A (11-20) film of Mn2ZnC (~8 Å thick, indexed on the ordered crystal's axes, outermost Mn replaced by Fe) was studied in HSE06 hybrid DFT (remark: doubtful), where its vacuum work function equals 4.29 eV.

Within HSE06 hybrid DFT, the (010) surface of ScO2 [C2/m] (10.1 Å film) is found to have an average nearest-neighbour interatomic distance of 1.839 Å, an extent of the slab's atomic coordinates along the surface normal of 8.538 Å and a shortest interatomic distance d_min of 1.417 Å.